CaMgTi4O8 (Amm2); MACE-MPA-0 (machine-learned potential); ΔH$_{f}$: -3.02 eV/atom
Cu$_{3}$BrI$_{2}$ (Imm2); GFN1-xTB (tight binding) (remark: without LO-TO splitting); highest-frequency Γ mode without LO–TO splitting: 187 cm-1
In$_{5}$CuNi$_{2}$ (Imm2), at a pressure of 16 GPa; N12; DOS near E$_{F}$ (about ±0.2 eV): 0.342 states/eV per atom
Co2Cu5 (R-3m); optPBE-vdW; volume: 11.8 A^3/atom